{"formula": "LiCuP2O6", "sg": "C2/c", "xc": "DFT-r2SCAN", "average Bader charge of Li [e]": 0.91, "average Bader charge of Cu [e]": 0.74, "average Bader charge of P [e]": 3.87, "average Bader charge of O [e]": -1.57}
{"formula": "Co3Ni2Rh2", "sg": "C2/m", "xc": "DFT-r2SCAN", "average Bader charge of Co [e]": 0.25, "average Bader charge of Ni [e]": 0.04, "average Bader charge of Rh [e]": -0.42}
{"formula": "Nb3B2As", "sg": "P63/mmc", "xc": "DFT-r2SCAN", "average Bader charge of Nb [e]": 1.37, "average Bader charge of B [e]": -1.52, "average Bader charge of As [e]": -1.06}
{"formula": "rhombohedral LiErSe2", "sg": "R-3m, rhombohedral", "xc": "DFT-r2SCAN", "average Bader charge of Li [e]": 0.91, "average Bader charge of Er [e]": 1.90, "average Bader charge of Se [e]": -1.40}
{"formula": "triclinic C5H8BrIN2OS", "sg": "P-1, triclinic", "xc": "r2SCAN+rVV10", "average Bader charge of C [e]": 0.53, "average Bader charge of H [e]": 0.17, "average Bader charge of O [e]": -1.23, "average Bader charge of N [e]": -1.31, "average Bader charge of S [e]": 0.17, "average Bader charge of I [e]": 0.19}
{"formula": "tetragonal Sr2Rh4GeBi3", "sg": "P-4m2, tetragonal", "xc": "DFT-r2SCAN", "average Bader charge of Sr [e]": 1.42, "average Bader charge of Rh [e]": -0.72, "average Bader charge of Ge [e]": -0.06, "average Bader charge of Bi [e]": 0.04}
{"formula": "monoclinic Fe3TeO8", "sg": "P2, monoclinic", "xc": "r2SCAN+U", "average Bader charge of Fe [e]": 1.99, "average Bader charge of Te [e]": 3.46, "average Bader charge of O [e]": -1.18}
{"formula": "LiMn2(PO4)3", "sg": "P-1", "xc": "r2SCAN+U", "average Bader charge of Li [e]": 0.91, "average Bader charge of Mn [e]": 2.16, "average Bader charge of P [e]": 3.89, "average Bader charge of O [e]": -1.41}
{"formula": "BaRhIn", "sg": "Pnma", "xc": "DFT-r2SCAN", "average Bader charge of Ba [e]": 1.11, "average Bader charge of Rh [e]": -1.17, "average Bader charge of In [e]": 0.06}
{"formula": "trigonal Sr3AlTi2O9", "sg": "P-3m1, trigonal", "xc": "DFT-r2SCAN", "average Bader charge of Sr [e]": 1.62, "average Bader charge of Al [e]": 2.60, "average Bader charge of Ti [e]": 2.33, "average Bader charge of O [e]": -1.35}
{"formula": "TaFeNi", "sg": "Imma", "xc": "DFT-r2SCAN", "average Bader charge of Ta [e]": 0.89, "average Bader charge of Fe [e]": -0.23, "average Bader charge of Ni [e]": -0.66}
{"formula": "triclinic Eu2VMoO6", "sg": "P-1, triclinic", "xc": "r2SCAN+U", "average Bader charge of Eu [e]": 1.84, "average Bader charge of V [e]": 2.00, "average Bader charge of Mo [e]": 2.29, "average Bader charge of O [e]": -1.33}